Task: estimate the r²SCAN+rVV10 and r²SCAN result for HgCd₄Te₅ in R3m.
Answer: maximum longitudinal piezoelectric coefficient e33* 0.11 C/m2, largest longitudinal piezoelectric charge coefficient 2.8 pC/N, highest shear-mode piezoelectric charge coefficient 4.8 pC/N, magnitude of dh 0.0 pC/N, maximum g33 over all directions 26.7 mV m/N and largest squared thickness coupling factor 0.2 %

Q: What does r2SCAN give for SrB₅O₇F₃ in Cmc2₁?
A: The maximum longitudinal piezoelectric coefficient e33* is 0.34 C/m2, the largest longitudinal piezoelectric charge coefficient is 5.6 pC/N, the highest shear-mode piezoelectric charge coefficient is 4.6 pC/N, the magnitude of dh is 7.0 pC/N, the maximum g33 over all directions is 123 mV m/N and the maximum clamped-film piezoelectric constant e31,f is 0.21 C/m2.

Q: What does r²SCAN and HSE06 give for BaCu₂V₂O₈ in I-42d?
A: The maximum longitudinal piezoelectric coefficient e33* is 0.16 C/m2, the largest longitudinal piezoelectric charge coefficient is 2.9 pC/N, the highest shear-mode piezoelectric charge coefficient is 17.4 pC/N, the magnitude of dh is 0.0 pC/N, the maximum g33 over all directions is 26.7 mV m/N and the largest squared thickness coupling factor is 0.1 %.

Task: estimate the r²SCAN+rVV10 and r²SCAN result for ZrTiS₆ in Pm.
Answer: maximum longitudinal piezoelectric coefficient e33* 0.09 C/m2, largest longitudinal piezoelectric charge coefficient 1.6 pC/N, highest shear-mode piezoelectric charge coefficient 2.3 pC/N, magnitude of dh 1.3 pC/N, maximum g33 over all directions 29.0 mV m/N and largest squared thickness coupling factor 0.2 %

Task: estimate the r2SCAN result for KPrP₄O₁₂ in P2₁.
Answer: maximum longitudinal piezoelectric coefficient e33* 0.33 C/m2, largest longitudinal piezoelectric charge coefficient 4.4 pC/N, highest shear-mode piezoelectric charge coefficient 5.6 pC/N, magnitude of dh 4.0 pC/N, maximum g33 over all directions 71.5 mV m/N and largest squared thickness coupling factor 2.0 %

Q: What does r²SCAN and HSE06 give for K₄CuV₅O₁₅Cl in P4?
A: The maximum longitudinal piezoelectric coefficient e33* is 0.38 C/m2, the largest longitudinal piezoelectric charge coefficient is 12.8 pC/N, the highest shear-mode piezoelectric charge coefficient is 10.2 pC/N, the magnitude of dh is 10.5 pC/N, the maximum g33 over all directions is 206 mV m/N and the largest squared thickness coupling factor is 7.1 %.

Q: What does r²SCAN+rVV10 and r²SCAN give for Ge₄SiS₆ in Cc?
A: The maximum longitudinal piezoelectric coefficient e33* is 0.55 C/m2, the largest longitudinal piezoelectric charge coefficient is 25.6 pC/N, the highest shear-mode piezoelectric charge coefficient is 36.3 pC/N, the magnitude of dh is 13.3 pC/N, the maximum g33 over all directions is 185 mV m/N and the largest squared thickness coupling factor is 7.0 %.

Q: What does r2SCAN give for neodymium metaphosphate (NdP₃O₉) in C222₁?
A: The maximum longitudinal piezoelectric coefficient e33* is 0.02 C/m2, the largest longitudinal piezoelectric charge coefficient is 0.7 pC/N, the magnitude of dh is 0.0 pC/N, the largest squared thickness coupling factor is 0.0 %, the maximum squared thickness-shear coupling factor is 0.3 % and the maximum clamped-film piezoelectric constant e31,f is 0.12 C/m2.

Q: What does r2SCAN give for ScGaO₃ in P6₃cm?
A: The maximum longitudinal piezoelectric coefficient e33* is 0.57 C/m2, the largest longitudinal piezoelectric charge coefficient is 2.5 pC/N, the highest shear-mode piezoelectric charge coefficient is 2.7 pC/N, the magnitude of dh is 0.8 pC/N, the maximum g33 over all directions is 18.0 mV m/N and the largest squared thickness coupling factor is 0.7 %.

Q: What does r2SCAN give for scandium orthoniobate (ScNbO₄) in Pnc2?
A: The maximum longitudinal piezoelectric coefficient e33* is 2.46 C/m2, the largest longitudinal piezoelectric charge coefficient is 15.2 pC/N, the highest shear-mode piezoelectric charge coefficient is 35.8 pC/N, the magnitude of dh is 5.9 pC/N, the maximum g33 over all directions is 57.9 mV m/N and the largest squared thickness coupling factor is 9.7 %.

Q: What does r2SCAN give for hafnium titanate (HfTiO₄) in P2₁2₁2?
A: The maximum longitudinal piezoelectric coefficient e33* is 0.13 C/m2, the largest longitudinal piezoelectric charge coefficient is 1.0 pC/N, the highest shear-mode piezoelectric charge coefficient is 5.1 pC/N, the magnitude of dh is 0.0 pC/N, the maximum g33 over all directions is 2.0 mV m/N and the largest squared thickness coupling factor is 0.0 %.

Task: estimate the r2SCAN result for Ca₃(SeO₄)(TeO₃)₂ in P2₁.
Answer: maximum longitudinal piezoelectric coefficient e33* 0.24 C/m2, magnitude of dh 3.6 pC/N and largest squared thickness coupling factor 1.7 %

Task: estimate the r²SCAN+rVV10 and r²SCAN result for MgZnTe₂ in P3m1.
Answer: maximum longitudinal piezoelectric coefficient e33* 0.19 C/m2, largest longitudinal piezoelectric charge coefficient 5.5 pC/N, highest shear-mode piezoelectric charge coefficient 10.3 pC/N, magnitude of dh 0.7 pC/N, maximum g33 over all directions 69.2 mV m/N and largest squared thickness coupling factor 0.7 %

Q: What does r²SCAN and HSE06 give for SrCrSeO₆ in C2?
A: The maximum longitudinal piezoelectric coefficient e33* is 0.58 C/m2, the largest longitudinal piezoelectric charge coefficient is 8.4 pC/N, the highest shear-mode piezoelectric charge coefficient is 21.6 pC/N, the magnitude of dh is 1.8 pC/N, the maximum g33 over all directions is 64.7 mV m/N and the largest squared thickness coupling factor is 1.1 %.

Q: What does r2SCAN give for CaZn(AsO4)(OH) in P212121?
A: The maximum longitudinal piezoelectric coefficient e33* is 0.10 C/m2, the largest longitudinal piezoelectric charge coefficient is 1.1 pC/N, the highest shear-mode piezoelectric charge coefficient is 2.9 pC/N, the magnitude of dh is 0.0 pC/N, the maximum g33 over all directions is 11.7 mV m/N and the largest squared thickness coupling factor is 0.1 %.

Task: estimate the r2SCAN result for cristobalite-type boron orthophosphate in I-4.
Answer: maximum longitudinal piezoelectric coefficient e33* 0.26 C/m2, largest longitudinal piezoelectric charge coefficient 1.8 pC/N, highest shear-mode piezoelectric charge coefficient 5.5 pC/N, magnitude of dh 0.0 pC/N, maximum g33 over all directions 40.9 mV m/N and largest squared thickness coupling factor 0.9 %